Computed values

Within DFT-HSE06, V₅Ni (C2/m) is found to have a near-Fermi-level density of states (DOS, window half-width ≈ 0.4 eV) of 0.748 states/eV per atom.

Within HISS, the Ga_{B} defect in tusionite (MnB₂SnO₆) (1 in 8) is found to have a theoretical largest eigenvalue gap in the neighborhood of the Fermi level of 4.801 eV, a theoretical HOMO-LUMO energy gap ΔEHL of 4.801 eV, a cell spin magnetic moment of 20 μB and a largest local spin magnetic moment μ_spin of 4.540 μB.

Within DFT-PBEsol, Zr₈Au₄Zn₃Hg (Immm) is found to have a mass density of 10.64 g/cm3, a mean NN distance of 2.928 angstrom, an a-axis length of 6.029 angstrom, a b-axis lattice constant of 8.283 angstrom, a unit-cell edge length c of 11.96 angstrom and a mean interatomic distance between zinc and its 12 nearest neighbouring atoms of 2.968 angstrom.

The neutral Oᵢ defect in BaTl₂Cr₂O₈ (R3̄m) (26-atom cell) was studied in r2SCANh, where its theoretical HOMO-LUMO energy gap ΔEHL equals 1.909 eV, its cell spin magnetic moment equals 2 μB and its largest local spin magnetic moment μ_spin equals 1.389 μB.